We ran rev-vdW-DF2 on CH3CH2CH2C adsorbed on Si-terminated C49-TiSi2(021) (axes a < c < b) and found that its nearest-neighbour C_ads–Si_surf distance is 1.85 Å, its nearest-neighbour C_ads–Ti_surf distance is 2.41 Å and its longest carbon-carbon bond length in the adsorbate is 1.56 Å.